When LaBiAl$_2$O$_6$ (space group P4$_2$/mcm, No. 132) is calculated with PBEsol+D3, the harmonic average of the effective mass of holes over crystal directions is 1.159 m0.
We ran LDA on ordered In$_{0.5}$Al$_{0.25}$Ga$_{0.25}$S$_{0.25}$Se$_{0.75}$ (space group P3m1, No. 156) (uniaxial strain ε = +0.8% along [1$\bar{1}$00]) and found that its harmonic average of the effective mass of holes over crystal directions is 0.183 m0.
When ordered Ge$_{1.5}$Si$_{1.5}$N$_4$ (space group C2, No. 5) (-2.4% biaxial strain parallel to (010)) is calculated with PBE (remark: doubtful), the harmonic average of the effective mass of holes over crystal directions is 1.401 m0.
When LaO₆RuSr₂ (space group No. 148) (+3% biaxial strain in the (11-20) plane) is calculated with LAK (remark: doubtful), the harmonic average of the effective mass of holes over crystal directions is 3.101 m0.
When In6AlGaTe8 (space group Amm2) is calculated with rSCAN, the harmonic average of the effective mass of holes over crystal directions is 0.370 m0.
When ordered Ge$_{0.25}$Si$_{0.75}$ (space group P3m1, No. 156) is calculated with LDA (remark: doubtful: the gap is so narrow that the bands may be inverted), the harmonic average of the effective mass of holes over crystal directions is 0.207 m0.
We ran LDA on GeSi3O8 (space group Pmmm) (at 15 GPa) and found that its harmonic average of the effective mass of holes over crystal directions is 1.206 m0.
We ran GLLB-SC on AsBrZn₂ (space group No. 3) (+1.6% biaxial strain in the (001) plane) and found that its harmonic average of the effective mass of holes over crystal directions is 0.240 m0.
We ran PBE+D3(BJ) on Cd3Ga2SnO8 (space group Cm) (+2.4% biaxial strain in the (001) plane) (remark: doubtful) and found that its harmonic average of the effective mass of holes over crystal directions is 1.330 m0.
When TiSiN2O (space group Cc) is calculated with PBEsol (remark: doubtful), the harmonic average of the effective mass of holes over crystal directions is 2.247 m0.
When MgNiTi$_2$O$_6$ (space group R3, No. 146) is calculated with PBEsol+U, the harmonic average of the effective mass of holes over crystal directions is 1.808 m0 and the largest single-site spin moment (m$_{max}$) is 1.742 μB.
When 2H-gallium phosphide (-0.8% biaxial strain parallel to (10$\bar{1}$0)) is calculated with PBE, the harmonic average of the effective mass of holes over crystal directions is 0.253 m0, the E(ε) − E(0) is 1.588 meV/atom and the average in-plane stress (tensile positive) is -1.417 GPa. Experimentally, unstrained GaP (zincblende, F-43m) has a hole mass of 0.5 m_e (300 K).
We ran r2SCAN+rVV10 on BiVC$_2$ (space group R3m, No. 160) and found that its harmonic average of the effective mass of holes over crystal directions is 0.564 m0.
When Sc$_2$In$_3$Al$_2$N$_7$ (space group R3m, No. 160) (uniaxial strain ε = +1% along [0001]) is calculated with r²SCAN, the harmonic average of the effective mass of holes over crystal directions is 0.606 m0, the E(ε) − E(0) is 1.309 meV/atom and the axial stress under uniaxial loading (tensile positive) is 4.107 GPa.
We ran r²SCAN on VCoSi (space group F-43m) (remark: doubtful) and found that its harmonic average of the effective mass of holes over crystal directions is 0.730 m0.
We ran PBE on Hf3ZrO8 (space group I-42m) (remark: doubtful) and found that its harmonic average of the effective mass of holes over crystal directions is 1.270 m0.